{"compound": "yttrium tetraboride (YB4)", "space_group": "P4/mbm, No. 127", "system": "compare: elements", "method": "PBEsol", "band gap in PBEsol [eV]": 0.00, "expt.": "band gap = 0 eV (tetragonal, a metal, no gap)"}